DFT results

1. ordered In₀.₂₅Ga₀.₇₅Sb (P-43m), -1.5% (111) biaxial strain: B3LYP (remark: doubtful: it includes the strain energy of another functional's geometry) energy relative to the unstrained cell 10.04 meV/atom
2. Ti₄VCN₄ (R3m), +1% [0001] uniaxial strain: GFN1-xTB (tight binding) energy relative to the unstrained cell 0.967 meV/atom, uniaxial stress, positive in tension 2.826 GPa
3. Ti₆CN₅ (P2/m), shear strain of +3.38% between the [010] and [100] directions: PET-MAD-S 1.6 (machine-learned potential) energy relative to the unstrained cell 5.400 meV/atom, shear stress 5.360 GPa
4. La₄Y₂O₉ (R3), biaxially strained by +1% in the (0001) plane, cell otherwise fixed: DFT-PBEsol energy relative to the unstrained cell 3.259 meV/atom, mean in-plane stress, positive in tension 3.402 GPa
5. WTi₃Si₄ (Pmm2), -1% [001] uniaxial strain: PET-MAD-S 1.6 (machine-learned potential) energy relative to the unstrained cell 0.609 meV/atom, uniaxial stress, positive in tension -0.920 GPa
6. YRu₂RhSi₂ (Cmmm), shear strain of +2.25% between the [100] and [001] directions: PET-OMat-S (machine-learned potential) energy relative to the unstrained cell 2.775 meV/atom, shear stress 2.434 GPa
7. InGa₃Se₃S (P3m1), +2.25% (0001) biaxial strain: PET-OMAD-S+D3(BJ) (machine-learned potential) energy relative to the unstrained cell 7.665 meV/atom, mean in-plane stress, positive in tension 2.283 GPa
8. zinc-blende iron mononitride, -0.8% [110] uniaxial strain: PET-OMat-S (machine-learned potential) energy relative to the unstrained cell 0.360 meV/atom, uniaxial stress, positive in tension -1.447 GPa
9. YSc₆InN₈ (C2/m), +0.8% [001] uniaxial strain: SevenNet-0 (machine-learned potential) energy relative to the unstrained cell 0.525 meV/atom, uniaxial stress, positive in tension 1.720 GPa
10. Ga₅AlN₄As₂ (P3m1), shear strain of +2.25% between the [0001] and [1-100] directions: PET-MAD-S 1.6 (machine-learned potential) energy relative to the unstrained cell 1.272 meV/atom, shear stress 1.254 GPa
11. Pb₂ZrNbO₆ (Fm-3m), +1.6% (001) biaxial strain: PET-MAD-S 1.6 (machine-learned potential) energy relative to the unstrained cell 7.838 meV/atom, mean in-plane stress, positive in tension 5.476 GPa
12. TiRh (P4/mmm), +1.2% biaxial strain in the (001) plane: PW91 (remark: doubtful) energy relative to the unstrained cell 2.611 meV/atom
13. SnGe2N4 (R3m), +2.4% biaxial strain in the (0001) plane: DFT-PBE energy relative to the unstrained cell 16.97 meV/atom, mean in-plane stress, positive in tension 9.802 GPa
14. hexagonal lanthanum oxide (P-3m1), +3% (0001) biaxial strain: DFT-PBE energy relative to the unstrained cell 18.46 meV/atom, mean in-plane stress, positive in tension 5.781 GPa
15. tantalum pentoxide (Ta₂O₅) (Cmmm), +1.5% [010] uniaxial strain: SevenNet-0 (machine-learned potential) energy relative to the unstrained cell 2.402 meV/atom, uniaxial stress, positive in tension 3.547 GPa
16. CdZn₅SeTe₅ (P3m1), +1.6% (11-20) biaxial strain: DFT-PBEsol energy relative to the unstrained cell 4.020 meV/atom, mean in-plane stress, positive in tension 1.434 GPa